First-principles data

| Formula | Case | Theory | Maximum C–W–N valence angle [°] |
|---|---|---|---|
| gaseous W(CO)3(N2)⁺ | doublet, cation of: tricarbonyl(dinitrogen)tungsten | ωB97X-D3(BJ) | 175 |